Task: estimate the r2SCAN+SOC result for a (001)-oriented surface of tetragonal Au2 Ca1 Mg4 in P42/mnm (11.1 Å thick layer) (remark: doubtful: it includes the strain energy of another functional's geometry).
Answer: surface energy per unit area 0.9 J/m²

Q: What does DFT-PBEsol give for a (11-20)-oriented surface of trigonal ordered Hf1.5Zr0.5BiAs in P3m1 (9.8 Å thick layer)?
A: The surface energy per unit area is 1.5 J/m².

Task: estimate the DFT (r2SCAN) result for the (100) surface of BaPt2GeBi in P21/m (9.5 Å film).
Answer: surface energy per unit area 0.6 J/m²

Q: What does DFT-PBEsol give for a (110)-oriented surface of monoclinic Ag2 Au7 In2 in C2/m (12.4 Å thick layer) (remark: doubtful: the cells may differ in a second way, such as a distortion that only some of them made, so their differences needn't come from the stated change)?
A: The surface energy per unit area is 0.9 J/m².